First-principles data

According to DFT-LDA, the (11-20) surface of TiNiSi4 [R-3m] (3.6 Å film) has a surface energy of 1.79 J/m².

At the r²SCAN level, the (001) FeMoSi₂ surface [P2₁] (9.4 Å thin film) (remark: doubtful: it includes the strain energy of another functional's geometry) shows a surface energy of 2.27 J/m².

According to PET-OMat-S (machine-learned potential), the (100) MoSi2-type Ti₂Pd surface [I4/mmm] (7.7 Å thin film) has a surface energy of 2.03 J/m².

According to EAM (force field), the (110) MoSi2-type Au₂Al surface (11.7 Å thin film) has a surface energy of 0.91 J/m².